First-principles data

Within PW91, Ge4SSe2Te in Pm is found to have a calculated VBM–CBM gap of 0.64 eV.
Bi5AsSe3Te3 in P3m1 (+3% biaxial strain parallel to (0001)) was studied in GFN1-xTB (tight binding), where its total energy per atom referenced to zero strain equals 9.482 meV/atom and its mean in-plane stress σ∥ (positive = tensile) equals 1.834 GPa.
Within PBEsol, B2 AuZn in Pm-3m (at 12 GPa) is found to have an a of 3.057 Å, a mass density of 15.25 g/cm^3, a mean nearest-neighbour distance of 2.647 Å, a d_min(Zn–first shell) of 2.647 Å, a longest Zn bond length in the first coordination shell of 2.647 Å and a volume change of -6.755 %. Experimentally, AuZn (B2 (CsCl type), Pm-3m) at ambient pressure has a = 3.146 Å.
PbGePAs in R3m (at 2 GPa) was studied in PBE+D3(BJ), where its cell volume per atom equals 27.0 Å³/atom.
Within PBE+D3(BJ), Ta2SnS6 in C2/m is found to have a cell volume per atom of 19.8 Å³/atom.
MgCdGa4O8 in F-43m (-2% biaxial strain parallel to (001)) was studied in PBE (remark: without LO-TO splitting), where its ω_max(Γ) equals 720 cm^-1.
Within PBE, Cu2FeSn in Amm2 (at 6 GPa) is found to have a longest Cu bond length in the first coordination shell of 2.894 Å and a volume change of -4.749 %.
cubic perovskite cesium cadmium fluoride in Pm-3m was studied in PBE (remark: without LO-TO splitting), where its ω_max(Γ) equals 341 cm^-1.